formula; system; method; remark; mean jump length a along the easiest percolation path [angstrom]
an extra Cl atom in amorphous Ir45Ta55; mean over cells; r2SCAN on a learned potential's geometries; "an unconverged hop may be higher; a learned potential made the glass"; 1.5